Computed values

Calculations on the reaction Ta(NMe2)5 → Ta(NMe2)4* + NMe2* (dissociative adsorption) on uncovered monoclinic HfO2(-111) (1.31 nm² slab cell) with HSE06-D3(BJ)//r2SCAN+rVV10 (remark: r2SCAN+rVV10 missed its lab check on barriers; a higher saddle may lie on the way; a lower path may exist) yield an activation barrier from the adsorbed state of 1.47 eV, an E_TS − E(separated reactants) of -1.04 eV, a reverse barrier of 1.42 eV and a ΔE‡_overall, largest rise from any state to a subsequent one of 1.47 eV.
Calculations on the reaction O-SiMe2(OMe)* + H2O → O-SiMe2(OH)* + MeOH (co-reactant's ligand exchange; following O-H* + SiMe2(OMe)2 → O-SiMe2(OMe)* + MeOH; the grafted Si is bonded to one O of the surface) on α-cristobalite SiO2(101) with 4.9 single silanols per nm² (1.63 nm² cell) with HSE06-D3(BJ)//r2SCAN+rVV10 (remark: r2SCAN+rVV10 missed its lab check on barriers; a higher saddle may lie on the way) yield an E_a (from the adsorbed state) of 1.43 eV, a barrier height measured from the separated reactants of 0.65 eV and an E(TS) − E(adsorbed products) of 1.50 eV.
With HSE06-D3(BJ)//r2SCAN+rVV10 with a CCSD(T) cluster correction, we obtain for the etch step (*Si)(*SiH)2SiI + HI(g) → (*Si)(*SiH)SiI2 + *SiH2 (HI breaking the Si-Si chain bond) on Si(110) with a monolayer of H (one on each outermost Si atom) (periodic slab with a lateral area of 1.25 nm²) (remark: r2SCAN+rVV10 missed its lab check on barriers; no saddle was found) an energy barrier from the adsorbed reactants to the transition state of 2.06 eV.
With r2SCAN+rVV10, we obtain for the etch step (*Ge)3Ge(OH) + H2O(g) + NH3(g) → (*Ge)2Ge(OH)2 + *GeH + NH3(g) (H2O breaking the Ge-Ge back bond, with NH3 as the proton's relay) on Ge(111), with one H on each top Ge atom (1.25 nm² cell) (remark: this method missed its lab check on barriers) an energy barrier from the adsorbed reactants to the transition state of 2.44 eV, an energy of the transition state with respect to the infinitely separated reactants of 1.52 eV and an E(TS) − E(adsorbed products) of 1.07 eV.
With r2SCAN+rVV10, we obtain for the etch step (*N)2(*NH)Si(OCH3) + HF(g) → (*N)2(*NH)SiF + CH3OH(g) (HF replacing OCH3) on NH2/NH-terminated β-Si3N4(0001) (6.0 NH2/nm², 6.0 NH/nm²) (periodic slab with a lateral area of 1.50 nm²) (remark: this method missed its lab check on barriers) an energy barrier from the adsorbed reactants to the transition state of 2.02 eV.
With HSE06-D3(BJ)//r2SCAN+rVV10, we obtain for the reaction O-H* + Sn(OMe)4 → O-Sn(OMe)3* + MeOH (first ligand exchange) on hydroxylated α-Al2O3(0001), with 15.3 bridging OH per nm² (1.37 nm² cell) (remark: r2SCAN+rVV10 missed its lab check on barriers) an E_a (from the adsorbed state) of 0.35 eV, a barrier height measured from the separated reactants of -1.73 eV and an E(TS) − E(adsorbed products) of 0.32 eV.
Calculations on the reaction GaCH3(g) + H* → GaH(CH3)* (insertion in a surface bond) at a surface Ge atom next to Ge on hydrogen-terminated Si(001)-2×1 surface (periodic cell with a 2.36 nm² cross section) with HSE06-D3(BJ)//r2SCAN+rVV10 (remark: not checked against measurements) yield an E_a (from the adsorbed state) of 0.86 eV, a barrier height measured from the separated reactants of 0.05 eV and a reverse barrier of 1.61 eV.
Calculations on the etch step *OH + *OH → *O + H2O(g) (H2O forming from OH and a neighbouring OH; once the site has reacted with 2 HF) on adsorbate-free wurtzite-type ZnO(10-10) (periodic slab with a lateral area of 1.34 nm²) with RPBE//r2SCAN+rVV10 (remark: not checked against measurements; the initial surface may have a lower form) yield an energy barrier of 1.60 eV and an E(TS) − E(adsorbed products) of 1.14 eV.
Calculations on the etch step (*As)2(*AsF)InF → the surface without it + InF(g) (InF leaving; once the site has reacted with 1 F2) on bare InAs(110) surface (lateral cell area of 1.57 nm²) with r2SCAN+rVV10 (remark: not checked against measurements; a higher saddle may lie on the way; a spin crossing wasn't calculated; it's only for a move to another site; its electronic state is in doubt; the saddle may be that of another motion) yield an activation barrier of 1.43 eV and a reverse reaction barrier with the products still adsorbed of 0.64 eV.
Calculations on the reaction H* + H* → H2(g) (recombinative desorption) at two bonded surface atoms (Ga-H and As-H) on otherwise bare GaAs(110) surface under +3.0% biaxial strain (1.44 nm² slab cell) with RPBE//r2SCAN+rVV10 (remark: r2SCAN+rVV10 missed its lab check on barriers; a higher saddle may lie on the way) yield an activation barrier of 1.31 eV and a reverse activation barrier measured from the adsorbed final state of 1.38 eV.